RPBE//r2SCAN+rVV10 run on α-cristobalite SiO2(101) with 2.4 OSiMe3 and 2.4 OH per nm², etch step (*O)Si(CH3)3 + HF(g) + HF(g) → *OH + HF(g) + SiF(CH3)3(g) (HF breaking the last Si-O back bond, with a second HF as the proton's relay), 1.63 nm² cell (remark: r2SCAN+rVV10 missed its lab check on barriers; a higher saddle may lie on the way) finished: activation energy from the adsorbed state = 1.44 eV, transition state energy with respect to the separated reactants = 1.06 eV, reverse barrier from the adsorbed products = 2.61 eV